Simulation summary

We ran r²SCAN+SOC on a neutral vanadium-on-hafnium antisite (site 3 of 4) in triclinic vanadium hafnium tantalum carbide (VHf4TaC6) (P1) (36 atoms/cell) and found that its DOS within ~0.4 eV of E_F is 0.326 states/eV per atom.
We ran sX-LDA on NaLiCaMgBr6 (R3) (remark: doubtful: it includes the strain energy of another functional's geometry) and found that its E_mix (ref. Li2CaMgBr6 and Na2CaMgBr6, both R3) is 8.429 meV atom⁻¹.
We ran DFT (r2SCAN) on the (010) surface plane of orthorhombic palladium nickel telluride (Pd2NiTe2) (Ibam) (slab thickness = 11.3 Å) and found that its γ_surf is 0.2 J m-2.
We ran PBEsol+U on cubic ReO3 (Pm-3m) and found that its DOS within ~0.4 eV of E_F is 0.233 states/eV per atom.
We ran hybrid DFT (HSE06) on the neutral cobalt vacancy (V(Co)) in cubic rubidium cobalt hydride (Rb3CoH6) (Fm-3m) (40-atom supercell, referenced to the pure elements) (remark: doubtful: it includes the strain energy of another functional's geometry) and found that its formation energy E_f is 4.6 eV.
We ran hybrid DFT (HSE06) on aluminum on the arsenic site (Al(As)) in tetragonal La4GeAs2 (I-42d) (1/8 substitution) (remark: doubtful: it includes the strain energy of another functional's geometry) and found that its substitution energy is 2.9 eV.
We ran HISS on yttrium on the barium site (Y(Ba)) in triclinic barium lanthanum ruthenium oxide (Ba2LaRuO6) (P-1) (1/6 substitution) (remark: not the ground state; doubtful: differences from other cells or methods may come from unequal k-meshes, smearings or other settings) and found that its largest single-site spin moment (m_max) is 1.999 μB.
When the (11-20) surface of Hf3TiP4 (P3m1) (9.0 Å film) is calculated with hybrid DFT (HSE06) (remark: doubtful: it includes the strain energy of another functional's geometry), the γ_surf is 1.8 J m-2.
We ran hybrid DFT (HSE06) on In substituting for Cd (site 3 of 3) in Cd3HgZn4S8 (Pm) (1 in 6) and found that its theoretical E_gap (HOMO-LUMO) is 0.000 eV.
We ran EAM (force field) on the (001) surface plane of tetragonal TiW2 intermetallic (I4/mmm) (slab thickness = 4.7 Å) and found that its γ_surf is 3.4 J m-2.
When monoclinic Nb3Sr4SbO14 (Cm) is calculated with DFT (r2SCAN), the formation energy from the elements is -3.0 eV per atom.
When trigonal manganese zinc oxide (Mn2ZnO6) (P-31m) is calculated with DFT-PBEsol, the bulk modulus B is 163 GPa.
When the (11-20) surface plane of trigonal scandium hafnium nitride (ScHfN) (P3m1) (slab thickness = 4.8 Å) is calculated with r²SCAN+SOC, the DOS within ~0.2 eV of E_F is 0.981 states/eV per atom.
We ran r²SCAN+D3(BJ) on molybdenum on the tellurium site (Mo(Te)) (site 2 of 5) in rhombohedral gallium telluride (Ga7Te10) (R32) (1/20 substitution) and found that its substitution energy is 4.0 eV.
We ran MACE-MPA-0 (machine-learned potential) on the (100) surface plane of tetragonal strontium silver zinc silicide (SrAgZnSi2) (I-4m2) (slab thickness = 8.5 Å) and found that its γ_surf is 0.9 J m-2.
When tin on the titanium site (Sn(Ti)) in r-Al2Ti (1/8 substitution) is calculated with DFT (r2SCAN), the DOS within ~0.4 eV of E_F is 0.489 states/eV per atom.